Computed values

crystal, space group, system, method, remark, computed energy band gap [eV], expt.
trigonal MgLiNaS2, #156, -, DD-RSH-CAM, -, 4.84, -
ZrSnBr8, P2, -, B3LYP+SOC, -, 3.03, -
orthorhombic ordered Zn0.2Cd0.8Se0.2Te0.8, #44, -, r²SCAN, -, 1.09, -
triclinic ordered Cs1.5Rb0.5PdTe1.5Se0.5, #1, -, HSE06, -, 1.40, -
orthorhombic ZrCaO3, #63, -, GW (G0W0@r²SCAN), -, 4.90, -
chalcopyrite MgSnAs2, I-42d, -, SOGGA11-X, -, 2.79, -
CoAl7, P2/m, -, PBEsol+DMFT, -, 0.00, -
TiMoNiAl, F-43m, -, optB88-vdW, -, 0.00, -
rhombohedral RuLi2Cl6, #148, -, r²SCAN+D3(BJ), "doubtful: the run may have ended in a false, metastable or unconverged electronic or spin state", 0.00, -
tetragonal CuAuAgSbSe4, #82, -, HSE06, -, 0.00, -
tetragonal ordered PbGe0.5Sn0.5, #115, -, LDA, -, 0.00, -
thortveitite (Sc2Si2O7), #12, -, AM05, -, 4.32, -
cubic In5Mg3Pt4, #215, -, HISS, -, 0.00, -
Y2Se3, C2/c, on the lattice of Sc2Se3, r²SCAN, -, 0.93, -
rhombohedral Al2B3N5, #160, -, SCAN0, -, 5.16, -
trigonal ordered Ba0.5Sr0.5AgP, #164, -, CAM-B3LYP, -, 3.16, -
orthorhombic ordered SnSe0.5Te0.5, #25, -, HSE06, -, 0.00, -
trigonal ordered Ge0.5Sn0.5S1.5Te0.5, #156, -0.5% (0001) biaxial strain, HSE06+D3(BJ), -, 0.00, -
tetragonal Mo2W, #123, -, HISS, -, 0.00, -
orthorhombic CdPb2S3, #71, +4.5% (001) biaxial strain, HSE06, -, 1.09, -
rhombohedral Pt3Mg2As, #166, -, HSE06, -, 0.00, -
2H-SiC, -, sheared by +2.25% between the [11-20] and [1-100] axes, DD-RSH-CAM, -, 3.40, "unstrained SiC (2H, P63mc): band gap = 3.2 eV"
HfVSe3Te, P3m1, -, HSE06+D3(BJ), -, 0.00, -
hexagonal InSc4SiC2, #187, using the Sc4InGeC2 cell parameters, HSE12s, -, 0.00, -